Computed values

formula, space group, system, theory, remark, apparent carrier density from the size of the mean Hall coefficient at 295 K [×10²² cm⁻³], Hall mobility at 295 K per nm of mean free path [cm²/(V s)]
Sr2N, No. 166, at the r2SCAN equilibrium geometry, PBEsol + Boltzmann transport with a constant mean free path, "the same calculation in r2SCAN missed its lab check; without dispersion, so weakly bound layers or chains may lie too far apart; so anisotropic that a polycrystal's value can lie far from the mean", 1.57, 1.08
L12 ScIr3, Pm-3m, r2SCAN structure, PBEsol + Boltzmann transport with a constant mean free path, the same calculation in r2SCAN missed its lab check, 13.6, 0.755